Simulation summary

crystal	symmetry	system	theory	remark	solution energy relative to the elemental solute [eV]
tetragonal Bi2MnCa	#129	isolated Cu solute atom	r2SCAN+rVV10	it replaces Mn; with a chemical potential of -0.15 eV for the replaced atom	0.41